Calculated properties

- cleavage of adsorbed CCCCC into CCCC* and C* at the γ-TiAl(110) surface terminated by Al atoms: RPBE//rev-vdW-DF2 (remark: the saddle has no imaginary mode on a rigid slab) activation barrier relative to the adsorbed reactant 1.84 eV
- amorphous phase of InGaZnO4 (3 K/ps quench), O atom (bonded to 1 Ga and 2 Zn; 2.74 Å from the defect) at interstitial H (charge -1; as a hydroxyl; nearest metals Ga at 2.4 Å, Zn at 2.5 Å, Ga at 2.5 Å, Zn at 2.7 Å and Zn at 2.8 Å): r²SCAN (remark: such values missed their lab check; a learned potential made the glass; it may ionize in a larger cell; metals trap two of the electrons, and in HSE06 such forms are almost never as stable as charge +1; includes a lasting rearrangement of the glass) electric quadrupole coupling constant C_Q of the O-17 nucleus 4.98 MHz, electric-field-gradient (EFG) asymmetry η 0.46
- B1 lutetium monotelluride, crystal structure from r2SCAN: PBEsol + Boltzmann transport with a constant mean free path (remark: not checked against measurements; without dispersion, so weakly bound layers or chains may lie too far apart; the lattice has imaginary phonons at 295 K in one or more functionals) three-axis average of the transverse orbital MR at a field-mean free path product of 100 T nm 0.86 %, three-axis average of the transverse orbital MR at a field-mean free path product of 1000 T nm 15 %, longitudinal orbital MR (three-axis average, field × mean free path = 100 T nm) 0.44 %, longitudinal orbital MR (three-axis average, field × mean free path = 1000 T nm) 2.6 %
- Hf0.5Zr0.5O2:Y (Pca2₁, 6.25% cation-site substitution, 1.56% of O sites vacant for charge balance), (001) film, +2% epitaxial strain, one Hf15Zr15Y2O63 SQS supercell: r2SCAN+rVV10 (remark: not checked against measurements) a lattice parameter 5.368 Å, b 5.156 Å, c 5.032 Å
- gas-phase reaction CH3NCNCH3 → CH3NCN + CH3: optB88-vdW//PBE0-D3(BJ) ΔH_r(T = 298 K) 286.0 kJ mol⁻¹
- TiN (100), bare, reaction [C4H9S]* + MoOF4 → F* + [C4H9S]MoOF3* at a full inhibitor layer of butanethiol (bound by BuSH → C4H9S* + ½ H2; 5.6 per nm²), 10 Pa gas pressure, 1.78 nm² cell: transition-state theory on optB88-vdW//r2SCAN+rVV10 (remark: not checked against measurements; from a constrained structure, not a true saddle; its electronic state is in doubt; the adsorbed precursor is ionized, so this holds only at about one per cell; the reference layer relaxed to a lower form; the top may be a constrained point on the way into the layer; with estimated vibrations) Arrhenius activation energy of the reaction from the adsorbed state at 400 °C 1.39 eV, log10 of the surface reaction rate constant relative to the adsorbed state, k in s⁻¹, T = 400 °C 1.8, log10 of the one-way (forward) rate per site in s⁻¹ at 400 °C, with no reverse reaction -5.5
- O vacancy near the amorphous HfO2/amorphous InGaZnO4 interface, 1.9 Å into the amorphous HfO2 from interface 1, total charge +2, reaction: H in the O vacancy + H on a nearby anion → the vacancy + H2: r2SCAN + harmonic transition-state theory (remark: one path at one site in one model; only H's modes are counted; no tunnelling; not checked against measurements) H/D KIE for the reverse step at 125 °C 2.5, H/D KIE for the reverse step at 400 °C 2.2
- beta-trisilicon tetranitride, B–P defect pair (B_Si–P_Si), charge -1, spin 1/2, about C1 symmetry, nucleus: Si with 4 N at 1.75 to 1.79 Å, 2.52 Å from the atom with the most spin: DD-PBE0 on HSE06 geometries (remark: this charge is never the stable one) integrated spin magnetization in the atom's Voronoi volume 0.130 electrons